{"compound": "Na2CdSe2", "space_group": "I-42d", "method": "r²SCAN+rVV10", "volume per atom [A^3/atom]": 25.5}